First-principles data

1. YScNiIr in F-43m, No. 216: r²SCAN calculated bandgap 0.00 eV
2. Cs3IrF6 in C2/m, No. 12: HSE06 calculated minimum direct band gap 4.74 eV, calculated fundamental gap including spin–orbit effects 4.24 eV, calculated smallest direct gap including spin–orbit coupling (SOC) 4.28 eV
3. RbLaSiS4 in Pnma: r²SCAN+rVV10 electron effective mass 2.00 m_0
4. LaMgPt2P2 in P-3m1, No. 164: r²SCAN ε″ (interband, 3 eV) 10, ε″ (interband, 5 eV) 7.7